At the r2SCAN level, a neutral H interstitial in La2Pd4GaAl3 (space group C222) (30-atom cell, from the pure elements) shows a defect formation energy of -0.08 eV. According to HSE06, a hafnium substitutional on niobium in GaNb2C MAX phase (1 out of 16) has a DOS near E_F (about ±0.4 eV) of 0.317 states/eV per atom.